transition-state theory on optB88-vdW//r²SCAN+rVV10 run on clean Ru(0001), reaction [C2H3N3]* + Ru(tmm)(CO)3 → [C2H3N3]Ru(tmm)(CO)2* + CO (Ru(tmm)(CO)3 = tricarbonyl(trimethylenemethane)ruthenium) at a full inhibitor layer of 1,2,4-triazole (bound by triazole → C2H3N3*; 3.8 per nm²), less one molecule per cell,, 1.57 nm² surface unit cell, gas-phase pressure of 10 Pa (remark: not checked against measurements; from a constrained structure, not a true saddle; the rate leaves out the wait in a deeper state, so may be far too fast; the top may be a constrained point on the way into the layer; with estimated vibrations) finished: decadic logarithm of the rate coefficient in s⁻¹ for reaction out of the adsorbed state at 250 °C = 8.7
transition-state theory on ωB97M-V//r²SCAN+rVV10 run on amorphous Al₂O₃ surface bearing 7.2 OH groups per nm², reaction O-H* + acetone → O-(acetone·H)*, 1.11 nm² surface unit cell, gas-phase pressure of 10 Pa (remark: r2SCAN+rVV10 missed its lab check on sticking probabilities; includes a surface proton's move; one patch of a glass that a learned potential made; the slab has a lower form; with estimated vibrations) finished: decadic logarithm of the rate coefficient in s⁻¹ for reaction out of the adsorbed state at 250 °C = -0.7
transition-state theory on rev-vdW-DF2//r²SCAN+rVV10 run on amorphous SiO₂ surface bearing 4.1 OH groups per nm², reaction O-H* + HfCp(NMe2)3 → O-Hf(C5H5)(NMe2)2* + HNMe2 (HfCp(NMe2)3 = (cyclopentadienyl)tris(dimethylamido)hafnium) at a full inhibitor layer of butylphosphonic acid (bound by BuPO3H2 + OH* → PC4H10O3* + H2O; 3.4 per nm²), 1.45 nm² surface unit cell, gas-phase pressure of 10 Pa (remark: not checked against measurements; from a constrained structure, not a true saddle; one patch of a glass that a learned potential made; the slab has a lower form; the true top may be higher; with estimated vibrations) finished: decadic logarithm of the rate coefficient in s⁻¹ for reaction out of the adsorbed state at 250 °C = -16.1
transition-state theory on ωB97M-V//r²SCAN+rVV10 run on hydroxylated monoclinic ZrO2(-111), with 4.5 bridging OH per nm², carrying the product of O-H* + MoO2Cl2 → O-MoO2Cl* + HCl, reaction MoO2Cl* + H2 → MoHOCl(OH)*, 1.33 nm² cell, gas at 10 Pa (remark: not checked against measurements; the precursor's own reaction is doubtful; with estimated vibrations) finished: decadic logarithm of the rate coefficient in s⁻¹ for reaction out of the adsorbed state at 250 °C = -6.2